[rev-vdW-DF2] Mn substituting for B in free-standing single-layer h-BN (remark: depends on the cell's size; not checked against measurements): formation energy when neutral (from α-Mn and α-B) = 5.72 eV
[LAK on r2SCAN geometries] amorphous In-Ga-Zn oxide (In:Ga:Zn = 3:1:1), Ga atom (bonded to 4 O; 1.65 Å from the defect) at an O vacancy (charge +2; the missing O was bonded to 2 In and 1 Ga; nearest metals Ga at 1.7 Å, In at 2.1 Å, In at 2.3 Å, In at 3.2 Å and Ga at 3.3 Å) (remark: such values missed their lab check; a learned potential made the glass): ⁷¹Ga quadrupolar coupling constant C_Q = 19.2 MHz
[r2SCAN-D4//ωB97X-D3(BJ)] protonolysis reaction WO2Cl2(g) + CH3CH2OH(g) → WO2(CH3CH2O)Cl(g) + HCl(g) (remark: the same calculation in ωB97M-V missed its lab check on activation energies): activation enthalpy at 298 K relative to the separated reactants on the singlet surface = 1.7 kJ/mol
[r2SCAN+rVV10] β-Si3N4(0001) with surface densities of 6.0 nm⁻² for NH2 and 6.0 nm⁻² for NH, band of the wag of NH2 bonded to Si (mixed with the bend of NH bonded to two Si; one mode per cell) at the reacting site after the step Ru(dmbd)(CO)3 → Ru(dmbd)(CO)2* + CO (dmbd = 2,3-dimethylbutadiene), simulation cell of 1.5 nm² (remark: the product may have lower forms; less sure, as it couples to atoms that were held): participation of the named motion in the band = 47 %
[DFT (r2SCAN)] AsB [F-43m], shear plane (111), shear direction [11-2], isotropic tension held at 2 GPa, remaining stresses relaxed, with the hydrostatically expanded crystal as the stress and strain reference: relative change in shear-plane spacing at 42% shear strain = 1.4 %, relative change in shear-plane spacing at 45.5% shear strain = 1.6 %
[DFT (r2SCAN)] Ge dangling bond back-bonded to three Ge atoms near the GeO2/Ge(001) interface, 1.5 Å into the Ge from interface 2, total charge 0, reaction: Ge-H + HF → Ge-F + H2 (remark: one path at one site in one model; not checked against measurements): Ea,rev = 1.63 eV
[r2SCAN+rVV10 on rescaled rev-vdW-DF2 geometries] Nb substituting for one Si atom in the top layer of the Co/Si-terminated CoSi2(110) surface (remark: the same calculation in rev-vdW-DF2 missed its lab check on pure metals): formation energy of substitutional Nb on the Si site (referenced to the elemental solids) = 0.84 eV, energy of segregation from the corresponding site 3.8 Å deep to this site (negative if favorable) = 0.26 eV
[r2SCAN+rVV10] lone Ru atom on a free-standing graphene membrane with a 21.8° tilt grain boundary consisting of pentagons and heptagons, at the minimum-energy position: distance from the sheet's mid-plane = 1.73 Å, Bader charge on the Ru atom = 0.50 e, local magnetic moment on the Ru atom from Hirshfeld partitioning = 1.73 Bohr magnetons, total spin magnetic moment = 2 Bohr magnetons, r_min(Ru–C) = 2.14 Å
[ωB97M-V//ωB97X-D3(BJ)] the gas-phase protolysis YCl3 + HI → YCl2I + HCl (remark: this method missed its lab check on transition metals' reaction enthalpies): ΔrH(298 K) = 9.4 kJ/mol, ΔrG(100 °C, 1 bar) = 7.4 kJ/mol, ΔrG(200 °C, 1 bar) = 7.0 kJ/mol, ΔrG(300 °C, 1 bar) = 6.6 kJ/mol, ΔrG(400 °C, 1 bar) = 6.3 kJ/mol
[DFT (r2SCAN)] Pd at the Rh(111)/α-Al2O3(0001) coincidence interface with Al-terminated α-Al2O3, areal solute density 1/0.75 nm⁻², commensurate 3:1 surface cells, θ = 30°, ε(Al2O3) = -2.2%, -2.2% (remark: this method missed its lab check; an idealized interface, with no sites tried inside the Al2O3; the cell's two interfaces act on each other across the thin layer; the host has moments that may be an artifact): Rice-Wang embrittlement energy per solute atom, signed negative for embrittlers and positive for cohesion enhancers, solute ending up on the Rh fracture surface = -0.27 eV, change in ideal work of separation per area, solute remaining on the Rh surface = -0.06 J/m^2
[ωB97M-V/SMD//B3LYP-D4] second transition state in the aqueous cleavage of the Ge-Si bond of Ge(SiH3)3-SiH3 (a cluster model of SiGe) by F⁻ with NH4⁺, 3 further explicit waters, etchant at 1 mol/L, its parts already together, direct path with no adduct; at this point: H transfer: intrinsic atomic orbital (IAO) charge on the Ge center = 0.34 e, IAO charge on the leaving Si = 0.01 e
[rev-vdW-DF2] CH3 on Ir(100), A = 1.19 nm²: work function of the adsorbate-covered surface at 6.7 per nm² = 4.90 eV, average net Bader charge on each adsorbate at 6.7 nm^-2 = -0.14 e, work function of the adsorbate-covered surface at 8.4 per nm² = 4.79 eV, average net Bader charge on each adsorbate at 8.4 nm^-2 = -0.14 e, work function of the adsorbate-covered surface at 10.1 per nm² = 4.49 eV, average net Bader charge on each adsorbate at 10.1 nm^-2 = -0.16 e
[DFT (r2SCAN)] amorphous ternary oxide containing indium and zinc in a mole ratio of 1 to 3, In atom (bonded to 5 O; to 6 O without the defect; 2.69 Å from the defect) at an O vacancy holding two H (charge 0; as two H on metals; the missing O was bonded to 3 In and 1 Zn; nearest metals In at 1.7 Å, Zn at 2.3 Å, In at 2.4 Å, In at 2.7 Å and In at 3.6 Å) (remark: such values missed their lab check, which had only other elements; a learned potential made the glass): ¹¹⁵In quadrupole coupling C_Q (eQV_zz/h) = -236 MHz, quadrupolar asymmetry parameter ηQ = 0.64
[DFT (PBEsol)] zinc-blende GaSb [F-43m], Mn on Ga's site, charge -1, 5 unpaired electrons: Mn-Sb bond length (4 nearest Sb atoms) = 2.62 Å
[LAK on r2SCAN geometries] amorphous 1:4:1 indium-gallium-zinc oxide, Zn atom (bonded to 4 O; 3.66 Å from the defect) at interstitial H (charge -1; as H on metal; nearest metals Ga at 1.7 Å, Zn at 1.9 Å, Zn at 2.6 Å, Ga at 3.1 Å and Ga at 3.3 Å) (remark: such values missed their lab check; a learned potential made the glass; usually not the lowest form at this charge): ⁶⁷Zn NMR quadrupolar coupling parameter C_Q = 21.7 MHz
[rev-vdW-DF2 on r2SCAN+rVV10 geometries] one Si atom on freestanding O-doped porous graphene (one C₆ ring removed, O substituting for the 6 rim atoms) (remark: barely checked against measurements; bonds of the sheet break open): energy relative to an adatom on the pristine sheet, at its deepest site = -2.10 eV